Calculated properties

formula & symmetry & case & functional & remark & result \\
\hline
zirconium in place of an ruthenium atom in amorphous Ru$_{50}$Zr$_{50}$ & - & mean over sites & PBEsol on r2SCAN geometries & not checked against measurements; a learned potential made the glass; only 2 sites gave a value; sites were chosen for an easy hop of the host's atom & binding energy of the solute–V_Ru pair at neighbouring sites (positive = bound) -0.22 eV \\
GeSe$_{2}$ with an amorphous structure & - & reaction Ge-Se + H2S → Ge-SH + H-Se of one molecule with one Ge-Se bond, mean over 3 typical bonds & rev-vdW-DF2 on r2SCAN+rVV10 geometries & barely checked against measurements; a learned potential made the glass; probably about 0.2 eV too low, to judge by coupled cluster on molecules; at some sites it includes a lasting rearrangement of the glass & saddle-point energy (isolated molecule + pristine glass taken as zero) 1.03 eV \\
clean β-Si$_{3}$N$_{4}$(0001) surface & - & N atom (bonded to 2 C and Si, and to Si of the surface; one of 2 alike) of intact adsorbed SiH(NMe2)3, coverage 0.67 per nm² & HSE06 ΔSCF on r2SCAN+rVV10 geometries & its lab check passed, but had no case like this; the surface is metastable, as it has a lower form; at best metastable, as a reacted form is lower & E$_{B}$(N 1s) (adsorbate-free surface E$_{vac}$ = 0, calibrated to one experimental line) 405.92 eV; N 1s core-level shift with respect to the substrate line 3.26 eV \\
H-terminated InN(000$\bar{1}$) apart from the reaction site & - & reaction SiH3* + H* → SiH4(g) (recombinative desorption) at two neighbouring top atoms (N-SiH3 and N-H), H on three top atoms in four, 1.30 nm² cell & rev-vdW-DF2//r2SCAN+rVV10 & not checked against measurements & ΔE to the non-interacting products (reaction energy) 5.16 eV \\
amorphous ZrO2 & - & reaction Zr-O + H2S → Zr-SH + H-O of one molecule with one Zr-O bond, at one 2.18 Å bond picked as typical, with the attacked Zr bonded to 7 O, and the leaving O to 3 Zr at angles of 102° and 103° to the bond & r2SCAN+rVV10 & this method missed its lab check on reaction energies; a learned potential made the glass; other bonds change too; the search is unsure in glasses with a metal; the attacked bond doesn't fully break & reaction free energy (25 °C, 1 bar of each gas) 2.37 eV; reaction free energy (400 °C, 1 bar of each gas) 3.04 eV; reaction free energy (900 °C, 1 bar of each gas) 3.89 eV \\
gaseous GaFBr2 & - & name: dibromofluorogallium & G0W0@ωB97X-D3(BJ)//ωB97X-D3(BJ) & - & E$_{B}$ of occupied level 1 (numbered from the HOMO, degenerate levels grouped) 11.5 eV \\
BAs (F-43m) with Ge on 1.56% of the B sites (5.7×10²⁰ cm⁻³) & - & periodic array of neutral dopants, at the undoped r2SCAN lattice, no spin-orbit coupling & TASK on r2SCAN geometries & not checked against measurements; the mass is rough, as the band is strongly mixed & Fermi velocity relative to that of the undoped band, corrected for supercell zone folding 0.99 \\
Cr at the Mo Σ3 (111) symmetric tilt GB with [1$\bar{1}$0] tilt axis (bcc) & - & most stable site, one solute atom per 0.69 nm² & r²SCAN & - & r$_{min}$(Cr–Mo) measured from the solute 2.37 angstrom; net atomic charge of the Cr solute (Bader) 0.04 e; Hirshfeld magnetic moment of the Cr solute 0.00 μB; Voronoi polyhedral volume of the Cr solute atom 14.2 Å³ \\
hafnium carbide & Fm$\bar{3}$m & boron trapped by the hafnium vacancy, B next to 4 C, host C displaced off the lattice sites & RPBE on rescaled r2SCAN geometries & not checked against measurements; the lone vacancy reconstructs, with host C displaced off the lattice sites & binding energy of interstitial boron to the vacancy excluding ZPE (positive for attraction) 4.60 eV; vacancy trap binding energy for the boron interstitial (attraction positive, r2SCAN ZPVE included) 4.63 eV \\
amorphous In-Zn oxide (In:Zn = 5:1) & - & O atom (bonded to 4 In; 3.95 Å from the defect) at an O vacancy holding two H (charge +2; as one H on metal and a hydroxyl; the missing O was bonded to 3 In; nearest metals In at 1.9 Å, In at 2.2 Å, In at 2.7 Å, In at 3.1 Å and In at 3.3 Å) & r²SCAN & such values missed their lab check; a learned potential made the glass & oxygen-17 quadrupolar coupling C_Q 0.99 MHz; asymmetry parameter η of the electric field gradient tensor 0.87 \\
single Bi atom adsorbed at the B step edge (triangular microfacet) of Pt(111) & - & - & PBEsol & - & nearest-neighbour distance to Pt at the foot of the step 2.77 angstrom; Bader atomic charge at the step foot 0.78 e; absolute Hirshfeld spin moment at the foot of the step 0.00 μB \\
adsorbed NH$_{2}$ on a bare monoclinic WO$_{3}$ (001) surface & - & coverage 0.92 per nm², intact & r2SCAN+rVV10 & - & E$_{def}$,surf 0.23 eV; deformation energy of the adsorbate 0.04 eV; interaction term of the adsorption energy, with adsorbate and surface in their deformed geometries -1.61 eV; change in nonlocal dispersion energy on adsorption -0.18 eV; change in zero-point vibrational energy on adsorption 0.13 eV; highest adsorbate harmonic frequency 3514 cm⁻¹ \\